| compound | space group | system | measured | functional | remark | result |
|---|---|---|---|---|---|---|
| tetragonal Ti3TaNb4Ru8 | P4mm | -0.5% biaxial strain in the (100) plane | - | r2SCAN | - | D(E) averaged from about 0.4 eV below to about 0.4 eV above E_F 0.723 states/eV per atom; mean in-plane normal stress in the tension-positive convention -2.031 GPa |
| trigonal ordered GeS0.5Se1.5 | P-3m1 | - | - | PBE+D3(BJ) | - | D(E) averaged from about 0.4 eV below to about 0.4 eV above E_F 0.253 states/eV per atom |
| trigonal Pb6O | P-31c | -3% biaxial strain in the (0001) plane | - | PBE | - | D(E) averaged from about 0.4 eV below to about 0.4 eV above E_F 0.443 states/eV per atom; mean in-plane normal stress in the tension-positive convention -1.434 GPa |
| FeNbO4 | Cmcm | on the lattice of FeVO4 | - | PBEsol | - | D(E) averaged from about 0.4 eV below to about 0.4 eV above E_F 0.431 states/eV per atom; spin polarisation near the Fermi level -23.18 %; largest on-site spin moment 3.543 μB |
| orthorhombic YScTa2Ga4As4 | C222 | - | - | PBE | - | D(E) averaged from about 0.4 eV below to about 0.4 eV above E_F 0.423 states/eV per atom |
| monoclinic ordered W0.75Mo0.25Si2 | C2/m | -0.75% uniaxial strain along [100] | - | PBE | - | D(E) averaged from about 0.4 eV below to about 0.4 eV above E_F 0.126 states/eV per atom |
| tetragonal Mn2PtNi9 | P4/mmm | - | - | RPBE | - | D(E) averaged from about 0.4 eV below to about 0.4 eV above E_F 1.174 states/eV per atom; spin polarisation near the Fermi level -24.19 %; largest on-site spin moment 3.144 μB |
| tetragonal MnNiH4 | P4/mmm | - | - | optB86b-vdW | - | D(E) averaged from about 0.4 eV below to about 0.4 eV above E_F 0.353 states/eV per atom |
| monoclinic TiV3O8 | P2/m | -1.5% biaxial strain in the (001) plane | - | revPBE | - | D(E) averaged from about 0.4 eV below to about 0.4 eV above E_F 0.407 states/eV per atom; spin polarisation near the Fermi level 89.28 %; largest on-site spin moment 1.131 μB |
| hexagonal TaV4WC6 | P-6 | +1.6% biaxial strain in the (0001) plane, other dimensions held | - | r2SCAN+rVV10 | - | D(E) averaged from about 0.4 eV below to about 0.4 eV above E_F 0.851 states/eV per atom |
| orthorhombic Mo3ReS8 | Pmm2 | -2% biaxial strain in the (010) plane | - | r2SCAN | - | D(E) averaged from about 0.4 eV below to about 0.4 eV above E_F 0.215 states/eV per atom |
| trigonal Hf3Mo2CrN6 | P3m1 | - | - | PBEsol | not the ground state | D(E) averaged from about 0.4 eV below to about 0.4 eV above E_F 0.421 states/eV per atom; spin polarisation near the Fermi level 6.38 %; largest on-site spin moment 1.656 μB |
| NaTl | P4/mmm | Pm-3m order | - | PBE | - | D(E) averaged from about 0.4 eV below to about 0.4 eV above E_F 0.518 states/eV per atom |
| trigonal Al2B4N5Sb | P3m1 | - | - | LDA | - | D(E) averaged from about 0.4 eV below to about 0.4 eV above E_F 0.212 states/eV per atom |
| monoclinic Nb2TiWO8 | Cm | +0.75% uniaxial strain along [001] | - | r2SCAN | - | D(E) averaged from about 0.4 eV below to about 0.4 eV above E_F 0.343 states/eV per atom; E(ε) − E(0) 0.132 meV/atom; uniaxial stress (tension positive) 0.473 GPa |
| orthorhombic Fe3PtPd4Ni4 | Pmm2 | +0.75% shear strain between [100] and [010] | - | AM05 | - | D(E) averaged from about 0.4 eV below to about 0.4 eV above E_F 0.963 states/eV per atom; spin polarisation near the Fermi level -57.85 %; largest on-site spin moment 3.278 μB |
| monoclinic Ta5NbN6 | Cm | +1% biaxial strain in the (010) plane | - | PBE | - | D(E) averaged from about 0.4 eV below to about 0.4 eV above E_F 0.119 states/eV per atom; E(ε) − E(0) 4.497 meV/atom; mean in-plane normal stress in the tension-positive convention 6.390 GPa |
| monoclinic ordered W0.5Mo0.5Te2 | Pm | -3% biaxial strain in the (001) plane | - | PBE | - | D(E) averaged from about 0.4 eV below to about 0.4 eV above E_F 0.308 states/eV per atom |
| CoAgNi | P3m1 | - | - | r2SCAN | doubtful | D(E) averaged from about 0.4 eV below to about 0.4 eV above E_F 0.903 states/eV per atom; largest on-site spin moment 1.966 μB |
| TaMnFe4 | P-6m2 | - | - | PBE | - | D(E) averaged from about 0.4 eV below to about 0.4 eV above E_F 1.079 states/eV per atom; spin polarisation near the Fermi level 1.98 %; largest on-site spin moment 3.141 μB |
| monoclinic Nb3MoS4Se4 | Pm | - | - | r2SCAN+rVV10 | doubtful | D(E) averaged from about 0.4 eV below to about 0.4 eV above E_F 0.539 states/eV per atom |
| monoclinic Be2NiMgAl2 | Pm | at 12 GPa | - | PBE | - | D(E) averaged from about 0.4 eV below to about 0.4 eV above E_F 0.333 states/eV per atom |
| trigonal Hf3SnSe8 | P-3m1 | +1.6% biaxial strain in the (0001) plane, other dimensions held | - | PBE+D3(BJ) | - | D(E) averaged from about 0.4 eV below to about 0.4 eV above E_F 0.194 states/eV per atom; E(ε) − E(0) 4.984 meV/atom; mean in-plane normal stress in the tension-positive convention 1.909 GPa |
| monoclinic ordered WHfS3.5Se0.5 | Pm | - | - | PBE+D3(BJ) | - | D(E) averaged from about 0.4 eV below to about 0.4 eV above E_F 0.523 states/eV per atom |
| HfZr2N3 | P-3m1 | +1% biaxial strain in the (0001) plane | - | vdW-DF | - | D(E) averaged from about 0.4 eV below to about 0.4 eV above E_F 0.331 states/eV per atom |
| monoclinic Y2Sc3InP6 | Cm | - | - | PBE | - | D(E) averaged from about 0.4 eV below to about 0.4 eV above E_F 0.173 states/eV per atom |
| hexagonal Rh5B4 | P6_3/mmc | at 6 GPa | - | WC | - | D(E) averaged from about 0.4 eV below to about 0.4 eV above E_F 0.319 states/eV per atom |
| monoclinic WMo2ReS8 | Cm | - | - | optB88-vdW | - | D(E) averaged from about 0.4 eV below to about 0.4 eV above E_F 0.243 states/eV per atom |
| tetragonal ordered Mg0.5Hg0.25Zn0.25O | P4mm | P4mm order with 29% unlike pairs | - | PBE | doubtful | D(E) averaged from about 0.4 eV below to about 0.4 eV above E_F 0.058 states/eV per atom |
| Au2CuSn3 | P-3m1 | +2% uniaxial strain along [1-100], other dimensions held | - | PBEsol | - | D(E) averaged from about 0.4 eV below to about 0.4 eV above E_F 0.352 states/eV per atom; E(ε) − E(0) 2.852 meV/atom; uniaxial stress (tension positive) 2.407 GPa |
| FeGe2 | Fmmm | at 5 GPa | FeGe2 (I4/mcm) at ambient pressure: ordered moment = 1 μB (for Fe, 4.2 K, approximate) | PBEsol | - | D(E) averaged from about 0.4 eV below to about 0.4 eV above E_F 0.465 states/eV per atom; largest on-site spin moment 1.197 μB |
| monoclinic Mg10GeBi | C2 | - | - | AM05 | - | D(E) averaged from about 0.4 eV below to about 0.4 eV above E_F 0.437 states/eV per atom |